Computed values

In9GaPb2 [P4/mmm], +1.5% biaxial strain in the (010) plane
functional: PBEsol
average volume per atom: 26.4 Å³ per atom

MnPdNiGa [I-4m2]
functional: SCAN
net magnetic moment μ: 1.08 μB per atom

Be2Cd3Se4Te [R3m], ε_[0001] = +1%, uniaxial
functional: HSE06
lattice parameter a: 4.085 Å
c-axis lattice parameter: 52.43 Å
density: 5.250 g/cm³
mean nearest-neighbour (NN) spacing: 2.478 Å
shortest Be–X distance (X in the first shell): 2.215 Å
maximum first-shell Be–neighbour separation r_max: 2.447 Å

AgAu2CoIn [P3m1]
functional: OFR2
DOS within ~0.2 eV of EF: 0.852 states/eV per atom
spin polarisation near the Fermi level: -57.56 %
highest spin moment of any atom: 1.457 μB

ordered Mg0.5Zn0.5Al2Se4 [R3m]
functional: MACE-MPA-0 (machine-learned potential)
elastic constant C44: 18.07 GPa
Poisson's ratio (Voigt–Reuss–Hill average): 0.348
vL (polycrystal): 4.643 km s⁻¹
transverse elastic wave velocity in the polycrystal: 2.241 km s⁻¹
θD from the mean sound velocity: 266.2 K

Br3FH2In2 [P3m1]
functional: MVS
CBM effective mass: 0.90 m₀

CdPdSr2 [P4/mmm]
functional: HSE06
computed electronic band gap: 0.00 eV

SrPdCl6 [R-3]
functional: LDA
average volume per atom: 23.4 Å³ per atom

SrYFe2O5 [P4/mmm]
functional: LAK
remark: doubtful: it includes the strain energy of another functional's geometry
ΔEf: -2.61 eV/atom

O4TaY [P-4m2], pressure: 7.5 GPa
functional: PBEsol
lowest optical-branch frequency at the BZ center (negative for an imaginary mode): -137.8 cm^-1

MnNi12Pt3 [P4/mmm]
functional: PBEsol
net magnetic moment μ: 0.73 μB per atom

AgAsLi2S3Se [Cm]
functional: PBEsol
remark: doubtful
reflectance at 589 nm: 24.41 %
k (589 nm): 1.098

Au5Hf [Cmmm], lattice parameters set to HfRh5 values
functional: r2SCAN
DOS within ~0.2 eV of EF: 0.434 states/eV per atom

Ag2MgSe3SiTe [Cm], Cm configuration, 67% heteroatomic pairs
functional: PET-OMAD-S (machine-learned potential)
average volume per atom: 25.9 Å³ per atom

simple cubic As
functional: rVV10
remark: doubtful
DOS within ~0.4 eV of EF: 0.385 states/eV per atom
arithmetic mean of the Voigt and Reuss shear moduli: 32.04 GPa
modulus of elasticity (Hill average): 83.77 GPa
Poisson's ratio (Voigt–Reuss–Hill average): 0.307
measured: As (R-3m): Young's modulus 75.8 GPa

CHf4MoN4 [I4mm]
functional: MACE-MPA-0 (machine-learned potential)
ΔEf: -1.41 eV/atom

C4O2Se4 [P21/c]
functional: DD-RSH-CAM
computed electronic band gap: 4.63 eV

FK3O4Se [P-43m]
functional: PET-OMat-S (machine-learned potential)
average volume per atom: 19.7 Å³ per atom

Al3As7Ga4 [C2], C2 configuration, 48% heteroatomic pairs
functional: LDA
average volume per atom: 22.5 Å³ per atom

AlB2 [P6/mmm], ε_[1-100] = -1%, uniaxial
functional: r²SCAN+D3(BJ)-ATM
DOS within ~0.2 eV of EF: 0.115 states/eV per atom
energy difference ΔE with respect to the unstrained lattice: 1.658 meV per atom
uniaxial normal stress (compression negative): -6.306 GPa

AlCuMg2Te4 [I-42m]
functional: MACE-MPA-0 (machine-learned potential)
average volume per atom: 31.3 Å³ per atom

ordered Hg0.4Cd0.6S0.6Se0.4 [R3m]
functional: TPSS
remark: doubtful: it includes the strain energy of another functional's geometry
ΔEf: -0.40 eV/atom

Ag2CoCu2 [I4/mmm], +2% biaxial strain parallel to (001)
functional: PBEsol
net magnetic moment μ: 0.29 μB per atom

F6Rb3Sc [Fm-3m]
functional: WC
average volume per atom: 19.7 Å³ per atom